Computed values

Compound	Case	Theory	Minimum N-W distance between adsorbate N and surface W [Å]	Maximum adsorption-induced C–N bond length change [Å]
EtNH2 adsorbed on bare W(110)	coverage 0.88 per nm², intact	r²SCAN+rVV10	2.27	0.021